Simulation summary

According to r²SCAN, trigonal RbK3Na2Sb2 (P3m1, no. 156) has a softest optical mode frequency at q = 0 (negative if unstable) of 39.18 cm-1. According to HSE06, hexagonal V4NiGaC2 (P-6m2, no. 187) has a softest optical mode frequency at q = 0 (negative if unstable) of 89.40 cm-1. At the SevenNet-0 (machine-learned potential) level, cubic V2NbFe (Fm-3m, no. 225) shows a softest optical mode frequency at q = 0 (negative if unstable) of 107.8 cm-1. At the PBEsol level, hexagonal LiNbO2 (lithium niobite) (P63/mmc, no. 194) (-1% axial strain in the [11-20] direction) shows a softest optical mode frequency at q = 0 (negative if unstable) of 69.65 cm-1, an average high-frequency dielectric constant of 8.505 and a mean long-wavelength refractive index of 2.916.